DFT results

crystal & space group & functional & result \\
\hline
Ba3YScS6 & R-3c & r²SCAN+rVV10 & root mean square atomic displacement (Ba, ∥ c, 298 K) 0.097 angstrom; root mean square atomic displacement (Ba, ⊥ c, 298 K) 0.094 angstrom; root mean square atomic displacement (Y, ∥ c, 298 K) 0.073 angstrom; root mean square atomic displacement (Y, ⊥ c, 298 K) 0.088 angstrom; root mean square atomic displacement (Sc, ∥ c, 298 K) 0.076 angstrom; root mean square atomic displacement (Sc, ⊥ c, 298 K) 0.087 angstrom \\
Ag2FeScO4 & P-3m1 & r²SCAN+U & root mean square atomic displacement (O, ∥ c, 298 K) 0.075 angstrom; root mean square atomic displacement (O, ⊥ c, 298 K) 0.081 angstrom \\
wurtz-stannite Ag2CdSnS4 & - & r²SCAN+rVV10 & rms displacement of Sn along the a axis at 298 K 0.118 angstrom; rms displacement of Sn along the b axis at 298 K 0.124 angstrom; root mean square atomic displacement (Sn, ∥ c, 298 K) 0.121 angstrom; rms displacement of S along the a axis at 298 K 0.151 angstrom; rms displacement of S along the b axis at 298 K 0.140 angstrom; root mean square atomic displacement (S, ∥ c, 298 K) 0.141 angstrom \\
monoclinic barium orthotitanate & - & r2SCAN meta-GGA & rms displacement of Ba along the a axis at 298 K 0.104 angstrom; rms displacement of Ba along the b axis at 298 K 0.086 angstrom; root mean square atomic displacement (Ba, ∥ c, 298 K) 0.100 angstrom; rms displacement of Ti along the a axis at 298 K 0.080 angstrom; rms displacement of Ti along the b axis at 298 K 0.075 angstrom; root mean square atomic displacement (Ti, ∥ c, 298 K) 0.081 angstrom \\
Ag3P11 & Cm & r2SCAN meta-GGA & rms displacement of Ag along the a axis at 298 K 0.129 angstrom; rms displacement of Ag along the b axis at 298 K 0.113 angstrom; root mean square atomic displacement (Ag, ∥ c, 298 K) 0.132 angstrom; rms displacement of P along the a axis at 298 K 0.084 angstrom; rms displacement of P along the b axis at 298 K 0.092 angstrom; root mean square atomic displacement (P, ∥ c, 298 K) 0.092 angstrom \\
Rb2Zn3O4 & C2/c & r2SCAN meta-GGA & rms displacement of O along the a axis at 298 K 0.098 angstrom; rms displacement of O along the b axis at 298 K 0.103 angstrom; root mean square atomic displacement (O, ∥ c, 298 K) 0.092 angstrom \\
LaY3V4O16 & C222 & r2SCAN meta-GGA & rms displacement of La along the a axis at 298 K 0.060 angstrom; rms displacement of La along the b axis at 298 K 0.075 angstrom; root mean square atomic displacement (La, ∥ c, 298 K) 0.073 angstrom; rms displacement of Y along the a axis at 298 K 0.067 angstrom; rms displacement of Y along the b axis at 298 K 0.073 angstrom; root mean square atomic displacement (Y, ∥ c, 298 K) 0.074 angstrom \\
In2SiS3 & P-1 & r²SCAN+rVV10 & rms displacement of In along the a axis at 298 K 0.197 angstrom; rms displacement of In along the b axis at 298 K 0.179 angstrom; root mean square atomic displacement (In, ∥ c, 298 K) 0.207 angstrom; rms displacement of Si along the a axis at 298 K 0.129 angstrom; rms displacement of Si along the b axis at 298 K 0.134 angstrom; root mean square atomic displacement (Si, ∥ c, 298 K) 0.116 angstrom \\
GaAl2N3 & Cm & r2SCAN meta-GGA & rms displacement of N along the a axis at 298 K 0.059 angstrom; rms displacement of N along the b axis at 298 K 0.059 angstrom; root mean square atomic displacement (N, ∥ c, 298 K) 0.059 angstrom \\
BaCoV2O8 & P-3 & r²SCAN+U & root mean square atomic displacement (O, ∥ c, 298 K) 0.105 angstrom; root mean square atomic displacement (O, ⊥ c, 298 K) 0.099 angstrom \\
Na2MnTiS4 & P2/m & r2SCAN meta-GGA & rms displacement of Ti along the a axis at 298 K 0.102 angstrom; rms displacement of Ti along the b axis at 298 K 0.093 angstrom; root mean square atomic displacement (Ti, ∥ c, 298 K) 0.112 angstrom; rms displacement of S along the a axis at 298 K 0.091 angstrom; rms displacement of S along the b axis at 298 K 0.090 angstrom; root mean square atomic displacement (S, ∥ c, 298 K) 0.092 angstrom \\
Na2MnP2O7 & P-1 & r²SCAN+U & rms displacement of Na along the a axis at 298 K 0.143 angstrom; rms displacement of Na along the b axis at 298 K 0.196 angstrom; root mean square atomic displacement (Na, ∥ c, 298 K) 0.156 angstrom; rms displacement of Mn along the a axis at 298 K 0.091 angstrom; rms displacement of Mn along the b axis at 298 K 0.082 angstrom; root mean square atomic displacement (Mn, ∥ c, 298 K) 0.088 angstrom \\